Computed values

low-density a-InGaZnO4 model with ρ = 5.24 g·cm⁻³, O atom (bonded to 1 Ga and 2 Zn; 3.57 Å from the defect) at interstitial H (charge -1; as a hydroxyl; nearest metals Ga at 2.4 Å, Zn at 2.5 Å, Ga at 2.6 Å, Zn at 2.6 Å and Zn at 3.0 Å) by HSE06 on r²SCAN geometries (remark: such values missed their lab check; a learned potential made the glass; metals trap two of the electrons, and in HSE06 such forms are almost never as stable as charge +1; includes a lasting rearrangement of the glass; the sign means little, as η is near 1) -> electric quadrupole coupling constant C_Q of the O-17 nucleus 4.63 MHz